{"compound": "Li2AgAsSe4", "space_group": "I-42m, No. 121", "method": "r2SCAN", "C33 [GPa]": 36.53, "C44 [GPa]": 13.95, "highest zone-center phonon frequency of the computed cell [1/cm]": 369.1, "VRH Poisson's ratio": 0.352, "aggregate compressional wave velocity VP [km/s]": 3.343, "polycrystalline transverse sound velocity [km/s]": 1.599}
{"compound": "KScTi2O6(001)", "space_group": "C2/c, No. 15", "system": "5.9 Å thick film", "method": "WC", "E_vac − E_CBM [eV]": 1.9}
{"compound": "Pd5AgAu2", "space_group": "Cmmm, No. 65", "method": "r2SCAN", "volume [Å^3/atom]": 16}
{"compound": "RbCdGeAs2", "space_group": "P-1", "system": "(010) surface, 15.6 Å film", "method": "HISS", "valence band maximum below the vacuum level [eV]": 4.2}
{"compound": "TiNb3Co4Cu2", "space_group": "Amm2", "method": "r2SCAN", "density [g cm⁻³]": 8.390, "⟨dNN⟩ [Å]": 2.445, "a-axis lattice constant [Å]": 2.959, "lattice constant b [Å]": 9.635, "lattice parameter c [Å]": 9.572, "average distance from Ti to its 6 nearest neighbors [Å]": 2.481}
{"compound": "Ag2ZnAsS4", "space_group": "I-4", "system": "Se substituting for As, 1 in 4", "method": "HSE06", "remark": "doubtful: the cells may differ in a second way, such as a distortion that only some of them made, so their differences needn't come from the stated change", "mean density of states in a window of roughly ±0.4 eV centred on EF [states/eV per atom]": 0.144}
{"compound": "InSnI3(001)", "space_group": "C2/m, No. 12", "system": "11.6 Å thick film", "method": "HSE06", "E_vac − E_CBM [eV]": 3.6}
{"compound": "tantalum disilicide (TaSi2)", "space_group": "P3_112, No. 151", "system": "vanadium replacing silicon, sublattice concentration 1/18", "method": "OFR2", "mean density of states in a window of roughly ±0.4 eV centred on EF [states/eV per atom]": 0.342}
{"compound": "Sc2VIr5B2", "space_group": "P4/mbm, No. 127", "system": "C_B, sublattice concentration 1/8", "method": "PBEsol", "remark": "doubtful", "substitutional energy [eV]": 2.5}
{"compound": "lithium hexafluorotitanate (Li2TiF6)", "space_group": "P-31m, No. 162", "method": "HSE06", "calculated maximum gap around the Fermi energy [eV]": 6.878, "calculated E_gap (HOMO-LUMO) [eV]": 6.878}
{"compound": "Sr2Ga2Ge(001)", "space_group": "C2/m, No. 12", "system": "10.5 Å thick film", "method": "vdW-DF-cx", "E_vac − EF [eV]": 2.0}
{"compound": "NbRhSb(110)", "space_group": "F-43m, No. 216", "system": "4.3 Å thick film", "method": "HSE06", "remark": "doubtful: it includes the strain energy of another functional's geometry", "surface formation energy [J m-2]": 1.3}
{"compound": "scheelite-type SrMoO4", "space_group": "I41/a", "system": "H substituting for O, 6.25% H", "method": "LDA", "remark": "doubtful: differences from other cells or methods may come from unequal k-meshes, smearings or other settings", "maximum local spin moment [Bohr magnetons]": 0.626}
{"compound": "ScZr5Zn4", "space_group": "P4/mmm, No. 123", "system": "Ga_Zn (site 1 of 2), sublattice concentration 1/16", "method": "PET-OMat-S (machine-learned potential)", "substitutional energy [eV]": -0.5}
{"compound": "LaPd8Cu4", "space_group": "C2/m", "method": "PBEsol", "mean density of states in a window of roughly ±0.4 eV centred on EF [states/eV per atom]": 0.804}
{"compound": "V4Pt(10-11)", "space_group": "R-3m, No. 166", "system": "10.5 Å thick film", "method": "r2SCAN", "⟨dNN⟩ [Å]": 2.409, "z_max − z_min of the slab's atomic positions [Å]": 9.403, "minimum interatomic distance [Å]": 2.324}
{"compound": "Ti2PS2", "space_group": "R-3m", "system": "sheet, 3 layers", "method": "r2SCAN", "E_vac − EF [eV]": 5.7}
{"compound": "delafossite PdCoO2", "system": "W_Co, dopant: W, 25%", "method": "HSE06", "mean density of states in a window of roughly ±0.4 eV centred on EF [states/eV per atom]": 0.346}
{"compound": "CsHg", "space_group": "P-1, No. 2", "system": "Zn_Hg (9-fold site), sublattice concentration 1/16", "method": "PBEsol", "substitutional energy [eV]": 0.8}
{"compound": "Ag7Cu(100)", "space_group": "Cmmm, No. 65", "system": "11.7 Å thick film", "method": "LDA", "mean density of states in a window of roughly ±0.2 eV centred on EF [states/eV per atom]": 0.268}
{"compound": "Mg3Sc4Hf", "space_group": "P4/mmm", "system": "(110) surface, 9.1 Å film", "method": "optB88-vdW", "E_vac − EF [eV]": 3.5}
{"compound": "AgCuIn2Se2Te2", "space_group": "C2, No. 5", "system": "neutral Se_i, 32-atom supercell, elemental reference states", "method": "HSE06", "remark": "doubtful: it includes the strain energy of another functional's geometry", "formation energy E_f [eV]": 1.3}
{"compound": "IrRhZnAl(110)", "space_group": "F-43m, No. 216", "system": "8.4 Å thick film", "method": "PET-OMAD-S (machine-learned potential)", "surface formation energy [J m-2]": 2.1}
{"compound": "Co4PdPt5Ni2", "space_group": "P1, No. 1", "method": "r2SCAN", "heat of formation [eV atom⁻¹]": -0.1}
{"compound": "SrNi2Si(100)", "space_group": "Pmmn, No. 59", "system": "4.0 Å thick film", "method": "PET-OMat-S (machine-learned potential)", "surface formation energy [J m-2]": 1.2}
{"compound": "TiPdCuIn", "space_group": "F-43m, No. 216", "system": "neutral In_Cu, 32-atom simulation cell", "method": "r2SCAN", "mean density of states in a window of roughly ±0.4 eV centred on EF [states/eV per atom]": 0.420}
{"compound": "LaCO", "space_group": "C2/m, No. 12", "system": "As_C, sublattice concentration 1/8", "method": "PBEsol", "total spin moment ms of the cell [Bohr magnetons]": 1, "maximum local spin moment [Bohr magnetons]": 0.199}
{"compound": "Sb6SeTe8", "space_group": "C2/m, No. 12", "system": "2D slab, 1L", "method": "HSE06+D3", "calculated bandgap [eV]": 1.0}
{"compound": "Mg3AuN", "space_group": "Pm-3m, No. 221", "system": "Se_N, sublattice concentration 1/8", "method": "r2SCAN", "mean density of states in a window of roughly ±0.4 eV centred on EF [states/eV per atom]": 0.301}
{"compound": "uranium antimonide (USb)", "space_group": "Pm-3m, No. 221", "system": "(110)-oriented surface, 13.0 Å thick film", "method": "LDA", "mean density of states in a window of roughly ±0.2 eV centred on EF [states/eV per atom]": 3.352, "spin polarisation in the vicinity of the Fermi level [%]": 80.44, "maximum local spin moment [Bohr magnetons]": 2.394}
{"compound": "EuCoO3(100)", "space_group": "Pnma, No. 62", "system": "10.6 Å thick film", "method": "PBEsol", "remark": "doubtful", "magnetization M [μB/atom]": 1.0}
{"compound": "Mg2SnGeN4", "space_group": "Pmn2_1, No. 31", "system": "In_Sn, sublattice concentration 1/4", "method": "LDA", "remark": "doubtful: the moment doesn't fit the electron count, so bands are partly filled on this k-mesh", "total spin moment ms of the cell [Bohr magnetons]": 0.890, "maximum local spin moment [Bohr magnetons]": 0.117}